Computed values

## magnesium cadmium zinc sulfide (MgCd2Zn3S6) (space group P3m1), P3m1 order with 21% unlike pairs
r2SCAN results
formation energy: -1.00 eV/atom

## Sr3PtAl2InPb2 (space group Amm2)
rMS-RPBEl results
remark: doubtful: it includes the strain energy of another functional's geometry
formation energy: -0.50 eV/atom